First-principles data

According to transition-state theory on RPBE with r2SCAN+rVV10's prefactor, a lone Au adatom on stepped Re(0001) at the B step (triangular microfacet) (remark: the same calculation in r2SCAN+rVV10 missed its lab check on barriers) has a rate constant k(25 °C) per path for terrace hops of 4.6e+09 s⁻¹, a rate constant k(100 °C) per path for terrace hops of 1.4e+10 s⁻¹ and a rate constant k(250 °C) per path for terrace hops of 5.3e+10 s⁻¹.
According to binary-encounter-Bethe (BEB) theory on G0W0 levels//ωB97X-D3(BJ), gaseous TiHF2 (name: difluorohydridotitanium) (remark: not checked against measurements) has an electron-impact total ionization cross section (TICS) at 70 eV of 6.11 Å², an electron-impact total ionization cross section (TICS) at 100 eV of 6.37 Å², an electron-impact total ionization cross section (TICS) at 200 eV of 5.65 Å², an electron-impact total ionization cross section (TICS) at 500 eV of 3.66 Å² and an electron-impact total ionization cross section (TICS) at 1000 eV of 2.31 Å².
At the DFT-r2SCAN level, diffusion of the N_{O}-V_{O} complex in wurtzite BeO (path: the lowest for long-range travel within one plane, charge -1) (remark: a rival form or path lies close; not checked against measurements) shows a lowest principal value of the migration dipole tensor, P_saddle − ⟨P_ground⟩ with the ground state averaged over its orientations (positive when it dilates the lattice) of 2.7 eV, a middle principal value of the elastic dipole difference between the transition state and the orientational average of the ground state, positive for expansion of 3.6 eV and a highest principal value of the activation elastic dipole tensor (saddle point minus orientation-averaged ground state, positive for expansion) of 12.9 eV.
According to optB88-vdW//rev-vdW-DF2, loss of one H atom from adsorbed CH3CH2CH2C to the surface, forming CH3CH2CHC* and H*, on Al-terminated Ni2Al3(10-11) (remark: not checked against measurements) has an energy of reaction with all species adsorbed separately of 0.21 eV.